Computed values

Compound  Symmetry  System  Theory  Remark  E$_f$ [eV]
AlB$_2$P$_2$As  #36  neutral P vacancy (next to 2 B), 72-atom cell, from the pure elements  DFT (LDA)  doubtful: it includes the strain energy of another functional's geometry  3.08
V2MoCo  Fm-3m  neutral V-on-Co antisite, 32-atom cell, from the pure elements  MACE-MPA-0 (machine-learned potential)  -  -0.14
ZnY$_6$Te$_3$S$_2$  #12  neutral Te on the Y site (site 2 of 2), 36-atom cell, from the pure elements  DFT-PBEsol  -  2.00
ZnRhRuTi  #99  neutral Zn on the Ru site, 32-atom cell, from the pure elements  SOGGA  doubtful: it includes the strain energy of another functional's geometry  -0.13
Cr$_6$ZrP$_4$  #187  neutral C interstitial, 33-atom cell, from the pure elements  DFT-PBEsol  doubtful: the cells may be in different spin or electronic states, so their differences needn't come from the stated change  1.40
Y12Ni6Sn  Im-3  neutral Sn-on-Ni antisite, 38-atom cell, from the pure elements  DFT-HSE06  doubtful: it includes the strain energy of another functional's geometry  -0.29
Ca$_5$Sr$_3$  #166  neutral Sr vacancy (next to 3 Ca and 9 Sr), 32-atom cell, Ca-rich  SevenNet-0 (machine-learned potential)  -  0.46
V4InAlC2  P-6m2  neutral In-on-Al antisite, 32-atom cell, from the pure elements  MACE-MPA-0 (machine-learned potential)  -  0.79
In2PAs  Cc  neutral In vacancy (site 2 of 4), 32-atom cell, from the pure elements  DFT-r2SCAN  -  4.55
AlIn$_2$N$_3$  #8  neutral N vacancy (site 2 of 6), 36-atom cell, from the pure elements  SevenNet-0 (machine-learned potential)  -  2.65
ZrCu4Zn  F-43m  neutral Zn vacancy, 24-atom cell, from the pure elements  DFT (LDA)  doubtful: it includes the strain energy of another functional's geometry  2.10
Zr$_3$HfP$_4$  #156  neutral Zr vacancy (site 3 of 3), 32-atom cell, from the pure elements  r²SCAN+SOC  doubtful: it includes the strain energy of another functional's geometry  4.03
Co$_3$Ru$_3$Ta$_2$  #99  neutral Co vacancy (next to 6 Co, 2 Ru and 4 Ta), 32-atom cell, from the pure elements  MACE-MPA-0 (machine-learned potential)  -  1.96
Pd$_9$Zr$_2$Ca  #123  neutral Pd vacancy (site 3 of 4), 24-atom cell, from the pure elements  DFT-r2SCAN  -  2.10
FeRuMgP$_2$  #119  neutral Ru vacancy, 25-atom cell, from the pure elements  DFT-r2SCAN  -  1.30
CaPdAu  C2/m  neutral Pd vacancy, 36-atom cell, from the pure elements  DFT-HSE06  doubtful: it includes the strain energy of another functional's geometry  1.88
CuAg$_9$  #47  neutral Ag vacancy (site 5 of 5), 40-atom cell, Cu-rich  DFT-PBEsol  -  1.01
AlIn$_6$P$_5$Sb$_2$  #1  neutral native P interstitial, 28-atom cell, from the pure elements  r²SCAN+D3(BJ)  doubtful  2.25
AlTi$_3$C  #63  neutral Al vacancy, 30-atom cell, from the pure elements  DFT-PBEsol  -  2.92
Ni$_3$RhCa$_2$Sb$_4$  #115  neutral Sb on the Ca site, 30-atom cell, from the pure elements  DFT-PBEsol  -  2.24
InIr$_4$La$_2$As$_3$  #115  neutral native As interstitial, 30-atom cell, from the pure elements  DFT-r2SCAN  -  1.37
Zn$_2$AgZr$_3$  #123  neutral Ag on the Zr site (13-fold site), 24-atom cell, from the pure elements  BEEF-vdW  doubtful: it includes the strain energy of another functional's geometry  0.48
AlScN$_2$  #10  neutral N vacancy (site 3 of 4), 32-atom cell, from the pure elements  DFT-PBEsol  -  3.65
VWRh6  P-6m2  neutral C interstitial, 24-atom cell, from the pure elements  DFT-PBEsol  -  1.73
IrSr$_2$Ge  #38  neutral Ir vacancy, 32-atom cell, from the pure elements  DFT-PBEsol  -  0.67
AlGaAs$_2$  #1  neutral Al vacancy (site 2 of 3), 24-atom cell, from the pure elements  SCAN  doubtful: it includes the strain energy of another functional's geometry  4.14
Pd$_2$ScLa  #123  neutral Pd on the Sc site, 32-atom cell, from the pure elements  DFT-r2SCAN  -  0.92
AuBaGe  #194  neutral Au on the Ge site, 24-atom cell, from the pure elements  MACE-MPA-0 (machine-learned potential)  -  -0.06
Sn$_4$Rh  #12  neutral Sn vacancy, 30-atom cell, Rh-rich  DFT-PBEsol  doubtful: the cell, or its vacuum, may be too small for this result  1.01
Sn$_3$Pb$_3$SSe$_5$  #156  neutral Sn vacancy (site 2 of 3), 36-atom cell, from the pure elements  DFT-r2SCAN  -  0.86
Zr$_3$S$_4$Se$_2$  #164  neutral Zr vacancy (next to 6 S), 36-atom cell, from the pure elements  DFT-r2SCAN  doubtful: it includes the strain energy of another functional's geometry  9.88
In$_7$As$_5$Sb$_2$  #119  neutral In vacancy (site 3 of 4), 28-atom cell, from the pure elements  PET-MAD-S 1.6 (machine-learned potential)  -  2.77